compound; case; method; remark; result
gaseous SiH(NHMe); name: hydrido(methylamido)silicon; binary-encounter-Bethe (BEB) theory on G0W0 levels//ωB97X-D3(BJ); this method missed its lab check; peak electron-impact total ionization cross section (TICS) 9.79 Å²
gaseous B2H6; name: diborane; binary-encounter-Bethe (BEB) theory on G0W0 levels//ωB97X-D3(BJ); this method missed its lab check; peak electron-impact total ionization cross section (TICS) 6.17 Å²
gaseous SeO(OH)2; name: dihydroxooxoselenium; binary-encounter-Bethe (BEB) theory on Hartree-Fock orbitals with an ωB97M-V threshold; this method missed its lab check; peak electron-impact total ionization cross section (TICS) 7.71 Å²
gaseous SnH(NH2); name: amidohydridotin; binary-encounter-Bethe (BEB) theory on G0W0 levels//ωB97X-D3(BJ); this method missed its lab check; peak electron-impact total ionization cross section (TICS) 8.02 Å²
gaseous Zn(CH2tBu)Cl; name: chloro(neopentyl)zinc; binary-encounter-Bethe (BEB) theory on Hartree-Fock orbitals with an ωB97M-V threshold; this method missed its lab check; peak electron-impact total ionization cross section (TICS) 18.7 Å²
gaseous MgCl(NCO); name: chloro(isocyanato)magnesium; binary-encounter-Bethe (BEB) theory on G0W0 levels//ωB97X-D3(BJ); this method missed its lab check; peak electron-impact total ionization cross section (TICS) 10.5 Å²
gaseous SiF(OSiH3); name: fluoro(siloxo)silicon; binary-encounter-Bethe (BEB) theory on Hartree-Fock orbitals with an ωB97M-V threshold; this method missed its lab check; peak electron-impact total ionization cross section (TICS) 8.63 Å²
gaseous BiH; name: bismuth monohydride; binary-encounter-Bethe (BEB) theory on G0W0 levels//ωB97X-D3(BJ); this method missed its lab check; peak electron-impact total ionization cross section (TICS) 6.02 Å²
gaseous YCp; name: (cyclopentadienyl)yttrium; binary-encounter-Bethe (BEB) theory on G0W0 levels//ωB97X-D3(BJ); "not checked against measurements; a ground state's spin is unsure"; "peak electron-impact total ionization cross section (TICS) 18.6 Å²; electron ionization (EI) cross-section peak energy 60 eV"
gaseous WOCl4(py); name: tetrachlorooxo(pyridine)tungsten; binary-encounter-Bethe (BEB) theory on G0W0 levels//ωB97X-D3(BJ); not checked against measurements; "peak electron-impact total ionization cross section (TICS) 32.9 Å²; electron ionization (EI) cross-section peak energy 73 eV"
gaseous In(PH3); name: (phosphine)indium; binary-encounter-Bethe (BEB) theory on G0W0 levels//ωB97X-D3(BJ); this method missed its lab check; peak electron-impact total ionization cross section (TICS) 11.1 Å²
gaseous GeCl2(thf); name: dichloro(tetrahydrofuran)germanium; binary-encounter-Bethe (BEB) theory on G0W0 levels//ωB97X-D3(BJ); this method missed its lab check; peak electron-impact total ionization cross section (TICS) 23.2 Å²
gaseous InClI2; name: chlorodiiodoindium; binary-encounter-Bethe (BEB) theory on G0W0 levels//ωB97X-D3(BJ); this method missed its lab check; peak electron-impact total ionization cross section (TICS) 17.9 Å²
gaseous InMe2(dmp); name: (3-dimethylaminopropyl)dimethylindium (DADI); binary-encounter-Bethe (BEB) theory on Hartree-Fock orbitals with an ωB97M-V threshold; this method missed its lab check; peak electron-impact total ionization cross section (TICS) 25.4 Å²
gaseous Bi(OMe); name: methoxobismuth; binary-encounter-Bethe (BEB) theory on G0W0 levels//ωB97X-D3(BJ); this method missed its lab check; peak electron-impact total ionization cross section (TICS) 10.0 Å²
gaseous Si(NH2)4; name: tetraaminosilane; binary-encounter-Bethe (BEB) theory on Hartree-Fock orbitals with an ωB97M-V threshold; this method missed its lab check; peak electron-impact total ionization cross section (TICS) 13.3 Å²
gaseous Pt(MeCp); name: (methylcyclopentadienyl)platinum; binary-encounter-Bethe (BEB) theory on G0W0 levels//ωB97X-D3(BJ); not checked against measurements; "peak electron-impact total ionization cross section (TICS) 25.0 Å²; electron ionization (EI) cross-section peak energy 68 eV"
gaseous MoI3; name: molybdenum triiodide; binary-encounter-Bethe (BEB) theory on G0W0 levels//ωB97X-D3(BJ); not checked against measurements; "peak electron-impact total ionization cross section (TICS) 22.1 Å²; electron ionization (EI) cross-section peak energy 55 eV"